compound  functional  remark  result
hydrogen interstitial in a-In₂O₃  HSE06 (relaxed in HSE06)  a learned potential made the glass; not checked against measurements; in r2SCAN it would probably ionise first at some sites; a larger cell would probably lower r2SCAN's barrier at some sites  standard deviation over sites of the lowest single-hop barrier (charge -1, H moves among the metals) 0.34 eV
Cl at an interstitial site in amorphous In-Ga-Zn oxide (In:Ga:Zn = 1:4:1 at. ratio)  HSE06  a learned potential made the glass; not checked against measurements; a lower hop is often missed; one hop doesn't show how mobile it is  standard deviation over sites of the lowest single-hop barrier (charge -1, Cl moves to another place) 0.59 eV
oxygen vacancy in amorphous In–Ga–Zn–O (In:Ga:Zn = 10:1:1)  r2SCAN  a learned potential made the glass; not checked against measurements  standard deviation over sites of the lowest single-hop barrier (charge +2, the vacancy moves) 0.28 eV
interstitial H in amorphous In-Sn oxide (In:Sn = 9:1)  r2SCAN  a learned potential made the glass; not checked against measurements  standard deviation over sites of the lowest single-hop barrier (charge +1, the proton moves to another O) 0.20 eV
an O vacancy holding one H in amorphous Ga-Zn oxide (Ga:Zn = 1:5)  HISS  a learned potential made the glass; not checked against measurements  standard deviation over sites of the lowest single-hop barrier (charge +1, H moves among the metals) 0.59 eV
substitutional H on an O site in amorphous indium tin oxide (In/Sn = 5/1)  HSE06  a learned potential made the glass; not checked against measurements; in r2SCAN it would probably ionise first at most sites  standard deviation over sites of the lowest single-hop barrier (charge +1, H moves among the metals) 0.56 eV
O interstitial in an amorphous Ga-Zn mixed oxide (Ga:Zn = 2:1 by moles of metal)  HSE06 (relaxed in HSE06)  a learned potential made the glass; not checked against measurements; a lower hop is often missed  standard deviation over sites of the lowest single-hop barrier (charge -2, the spare oxide ion moves on) 0.39 eV
vacant O site in amorphous In–Al oxide (In:Al = 2:1)  HISS  a learned potential made the glass; not checked against measurements  standard deviation over sites of the lowest single-hop barrier (charge +2, the vacancy moves) 0.39 eV
H interstitial in an amorphous Sn-Zn mixed oxide (Sn:Zn = 2:1 by moles of metal)  r2SCAN  a learned potential made the glass; not checked against measurements  standard deviation over sites of the lowest single-hop barrier (charge +1, the proton moves to another O) 0.16 eV
an O vacancy in amorphous In-Si oxide (In:Si = 5:1)  DD-PBE0  a learned potential made the glass; not checked against measurements; in r2SCAN it would probably ionise first at most sites; a larger cell would probably lower r2SCAN's barrier at most sites  standard deviation over sites of the lowest single-hop barrier (charge 0, the vacancy moves) 0.60 eV
Cl on O's site in amorphous In-Ga-Zn oxide (In:Ga:Zn = 2:1:1)  r2SCAN  a learned potential made the glass; not checked against measurements; a lower hop is often missed; one hop doesn't show how mobile it is  standard deviation over sites of the lowest single-hop barrier (charge +1, Cl moves to another place) 0.65 eV